Simulation summary

## MnPt7 (Fm-3m)
DFT-r2SCAN results
remark: not the ground state; doubtful: two programs disagree under PBEsol
magnetic moment: 0.80 μB/atom